{"compound": "HI adsorbed on the Ru(0001) surface precovered with 2.9 × 10^14 CH₂CHCH₂/cm²", "system": "periodic surface cell of 1.02 square nanometres", "method": "rev-vdW-DF2", "nearest surface Ru distance from adsorbate I [angstrom]": 2.75, "d_I–H of the adsorbed species [angstrom]": 1.79}
{"compound": "regular Si-Si bond with added H near the interface of SiO₂ on relaxed Si₀.₂₅Ge₀.₇₅(001)", "system": "located in Si₀.₂₅Ge₀.₇₅, interface 2 at a distance of 0.7 Å", "method": "HISS", "remark": "one site in one model; a metastable level in HSE06; the same calculation in HSE06 missed its lab check", "Et − Ev (+1/0), Si₀.₂₅Ge₀.₇₅ [eV]": 0.59}
{"compound": "non-crystalline InGaZnO₄", "system": "O atom (bonded to 1 In, 1 Ga and 2 Zn; to 1 Ga and 3 Zn without the defect; 2.50 Å from the defect) at an O vacancy holding one H (charge -1; as H on metal; the missing O was bonded to 2 In and 2 Zn; nearest metals Zn at 1.8 Å, Zn at 2.0 Å, In at 2.1 Å, In at 2.6 Å and Zn at 3.8 Å)", "method": "LAK on r²SCAN geometries", "remark": "such values missed their lab check; a learned potential made the glass; it may ionize in a larger cell; metals trap two of the electrons, and in HSE06 such forms are almost never as stable as charge +1", "C_Q (e²qQ/h) of ¹⁷O [MHz]": -3.25}
{"compound": "the reaction H2O* → OH* + H* on Mo(110) precovered with 1.8 CH2CHCHCH2 per nm²", "system": "1.12 nm² cell", "method": "harmonic transition-state theory on optB88-vdW//rev-vdW-DF2", "remark": "the same calculation in rev-vdW-DF2 missed its lab check on clean surfaces' barriers; the layer has a lower arrangement that the search missed", "log10 of the forward rate constant in s⁻¹ at 200 °C": 10.1, "log10 of the forward rate constant in s⁻¹ at 300 °C": 10.4, "log10 of the forward rate constant in s⁻¹ at 400 °C": 10.7, "common logarithm of the rate constant of the back reaction in s⁻¹ per site, at 300 °C and unit coverages": -2.6}
{"compound": "β-Ga₂O₃", "space_group": "C2/m, No. 12", "system": "bromine on the oxygen site, at the O site with 3 Ga neighbors (average distance 1.91 Å), spin moment 0 μB in the +3 charge state and 1 μB in the +2 charge state", "method": "HSE06 hybrid DFT", "remark": "one charge is never the lowest (negative U); the host also self-traps holes; such energies were too low in their lab check", "E_opt (vertical), hole photoionization to the valence band from charge +3 [eV]": 3.24}
{"compound": "trigonal Al₃Ni₂", "space_group": "P-3m1, No. 164", "system": "gallium diffusing by the vacancy mechanism, occupying the Al lattice site, associated with a missing Al atom", "method": "r2SCAN meta-GGA", "remark": "this method missed its lab check; an upper bound", "Q at fixed vacancy concentration [eV]": 0.73}
{"compound": "reaction Pt(Cp)* + O* → Pt* + cyclo[CH(O)CHCHCHCH]* on Pt(111)", "method": "optB88-vdW//rev-vdW-DF2", "remark": "the same calculation in rev-vdW-DF2 missed its lab check; the saddle is only one stage's, and another may be higher; a much lower path may exist; DFT didn't follow the whole path", "activation barrier with respect to the separately adsorbed reactants [eV]": 1.40}
{"compound": "Ge-I", "system": "substitutional bismuth impurity adjacent to a substitutional sulfur impurity, at the measured lattice, charge +1, atom: S with 3 Ge at 2.40 Å, part of the defect", "method": "r2SCAN meta-GGA", "ground-state partial charge on sulfur from Bader analysis [e]": -0.81}